According to r2SCAN, orthorhombic strontium hafnium oxide (space group Pnma, #62) has a Fröhlich effective mass for holes of 8.0 m_0 and an electron Fröhlich mass of 0.76 m_0. According to r2SCAN with spin–orbit coupling, mobile holes (h⁺) in tantalum oxide nitride (space group I41md, #109) has a thermoelectric power at 300 K and a carrier density of 1e+18 cm⁻³ of 498 μV/K, a thermoelectric power at 300 K and a carrier density of 1e+19 cm⁻³ of 302 μV/K, a thermoelectric power at 300 K and a carrier density of 1e+20 cm⁻³ of 127 μV/K and a thermoelectric power at 300 K and a carrier density of 1e+21 cm⁻³ of 41 μV/K. At the HSE06 level, Ga2Te2S (space group Imm2, #44) shows a high-frequency relative permittivity of 7.52, a real part of the refractive index of 2.74, a Δn of 0.191, a reflectance in the transparent region below the gap of 0.217 and an electronic polarizability of 23.1 Å³ per formula unit. According to r2SCAN+U, AlVAsO6 (space group P42nm, #102) (at a temperature of 600 K) has a median MFP of heat-carrying phonons of 24 nm, a median velocity of the phonons responsible for heat conduction of 5.0 km s⁻¹ and a median τ of heat-carrying phonons of 3.8 ps. At the r2SCAN+rVV10 level, NaLiAl2Te4 (space group I-4, #82) (at a temperature of 300 K) shows a lattice thermal conductivity along the a axis of 1.6 W m⁻¹ K⁻¹, a κ_lat (b axis) of 1.6 W m⁻¹ K⁻¹ and a phonon thermal conductivity parallel to c of 1.6 W m⁻¹ K⁻¹. According to r2SCAN+rVV10, Ba4TeS3 (space group Cmmm, #65) has a phonon cutoff frequency of 238 cm-1, a frequency of the highest longitudinal optical (LO) mode at the Γ point of 238 cm-1, an average phonon wavenumber of 117 cm-1, a θD (from mean phonon frequency) of 224 K, a largest phonon band gap of 0 cm-1 and a vibrational energy at 0 K of 21.7 meV/atom. At the r2SCAN+U level, NiAuF6 (space group R-3, #148) shows a magnetization M of 0.1 μB per atom. At the r2SCAN level, MnSc2HfS6 (space group R3, #146) shows a mean force-constant self-term for Mn of 65 N/m, a mean force-constant self-term for Sc of 127 N/m, a mean force-constant self-term for Hf of 174 N/m and a mean force-constant self-term for S of 117 N/m.